Simulation summary

Formula  System  Theory  Remark  Core-level N 1s binding-energy shift (relative to N bonded to 3 C in gaseous NEt3, after adding the adsorbate-free surface's work function) [eV]  Final-state (screening) part of the N 1s shift (relative to N bonded to 3 C in gaseous NEt3, after adding the adsorbate-free surface's work function) [eV]
bare TiN(100)  N atom (bonded to 3 C, and to Ti of the surface) of intact adsorbed NEt3, coverage 0.86 per nm²  r2SCAN ΔSCF on r2SCAN+rVV10 geometries  not checked against measurements; the hole is probably overscreened in this small cell  -0.44  -1.90